Calculated properties

r²SCAN+rVV10 predicts that trigonal NaAgTiF6 in #149 has a total magnetic moment per atom of 0.00 μB/atom. r²SCAN+rVV10 predicts that tetragonal K3SiF7 in #127 has a total magnetic moment per atom of 0.00 μB/atom. DFT (PBEsol) gives tetragonal LaZn3Ga in #107 a total magnetic moment per atom of 0.00 μB/atom. r2SCAN meta-GGA predicts that monoclinic TaSbAs in #12 has a total magnetic moment per atom of 0.00 μB/atom. r2SCAN meta-GGA predicts that Li6HfTi2N6 in P-3 has a total magnetic moment per atom of 0.00 μB/atom. r²SCAN+rVV10 gives orthorhombic SbAsO3 in #61 a total magnetic moment per atom of 0.00 μB/atom. r2SCAN meta-GGA predicts that SrRhTl6 in P4/mmm has a total magnetic moment per atom of 0.00 μB/atom. r2SCAN meta-GGA gives cubic WSI in #216 a total magnetic moment per atom of 0.00 μB/atom.